{"compound": "GaTe", "space_group": "#139", "method": "PBEsol", "area-averaged γ of the equilibrium crystal shape (ECS) [J/m2]": 0.24, "relative area of the most exposed facet family in the Wulff construction [%]": 65, "Wulff shape flatness": 1.08, "elongation of the crystal's equilibrium form": 1, "sphericity (Wulff construction)": 0.91, "formation energy E_f of 5 nm NPs [eV per atom]": -0.139}